DFT results

Ti2PtPdGa2 (P-6m2), mercury dopant on a gallium site (HgGa) (next to 3 Pd, 2 Pt and 6 Ti), Hg doping level: 25% by DFT (r2SCAN) → density of states within about 0.4 eV of the Fermi energy 0.598 states/eV per atom
YNi2GeP (I4mm), neutral Y-on-Ni antisite, 25-atom cell by v2-sregTM → density of states within about 0.4 eV of the Fermi energy 0.399 states/eV per atom
MnGaGe (P4/nmm), rhodium dopant on a manganese site (RhMn), site fraction 1/8 by DFT (PBEsol) → density of states within about 0.4 eV of the Fermi energy 0.575 states/eV per atom, spin polarisation near the Fermi level -39.69 %, total spin moment m_s of the cell 11.03 μ_B, largest local magnetic moment (spin contribution) 1.836 μ_B
Nb2FePd (P4/mmm), nickel dopant on an iron site (NiFe), Ni doping level: 25% by hybrid DFT (HSE06) → density of states within about 0.4 eV of the Fermi energy 0.673 states/eV per atom
PtSeTe (C2/m), gallium dopant on a platinum site (GaPt) (next to 6 Se), site fraction 1/12 by rVV10 → density of states within about 0.4 eV of the Fermi energy 0.329 states/eV per atom
HfNb2TiO8 (Cmm2) by r²SCAN+D3(BJ) → density of states within about 0.4 eV of the Fermi energy 0.351 states/eV per atom, spin polarisation near the Fermi level 79.12 %, largest local magnetic moment (spin contribution) 0.652 μ_B
Fe7Pt (Im-3m) by DFT (r2SCAN) → density of states within about 0.4 eV of the Fermi energy 0.522 states/eV per atom, spin polarisation near the Fermi level -51.11 %, largest local magnetic moment (spin contribution) 2.949 μ_B
ZrRh3Zn2 (P-3m1), hafnium dopant on a zirconium site (HfZr), site fraction 1/6 by DFT (PBEsol) → density of states within about 0.4 eV of the Fermi energy 0.371 states/eV per atom
ZrNbCo4 (F-43m) by HSE03 → density of states within about 0.4 eV of the Fermi energy 0.687 states/eV per atom, spin polarisation near the Fermi level 33.19 %, largest local magnetic moment (spin contribution) 1.859 μ_B
RuCoPbO6 (P312), neutral interstitial lead (Pb_i), simulation box of 27 atoms by r²SCAN+rVV10 → density of states within about 0.4 eV of the Fermi energy 0.271 states/eV per atom, spin polarisation near the Fermi level -13.52 %, total spin moment m_s of the cell 5.694 μ_B, largest local magnetic moment (spin contribution) 1.193 μ_B
RuRh2Pt6 (C2/m), neutral ruthenium vacancy (VRu), simulation box of 36 atoms by r²SCAN+D3(BJ)-ATM+SOC → density of states within about 0.4 eV of the Fermi energy 1.342 states/eV per atom
CuBi4Te7 (P-3m1), tin dopant on a bismuth site (SnBi) (site 2 of 2), site fraction 1/12 by TM → density of states within about 0.4 eV of the Fermi energy 0.483 states/eV per atom
Y3PdZn3Si2 (P31m), neutral Zn-on-Si antisite, 27-atom cell by DFT (LDA) → density of states within about 0.4 eV of the Fermi energy 0.480 states/eV per atom
ZrWMo2S8 (P3m1), neutral sulfur vacancy (VS) (site 4 of 8), simulation box of 36 atoms by GFN1-xTB (tight binding) (remark: doubtful: it relaxed to a cell whose proportions differ from the given one's by over 8%) → density of states within about 0.4 eV of the Fermi energy 0.277 states/eV per atom
In6NPSb4 (Pmm2) by SCAN+rVV10 → density of states within about 0.4 eV of the Fermi energy 0.107 states/eV per atom
La2Pt4AlSi3 (C222), Ge substituting for Si (4-fold site), 1 in 9 by hybrid DFT (HSE06) → density of states within about 0.4 eV of the Fermi energy 0.400 states/eV per atom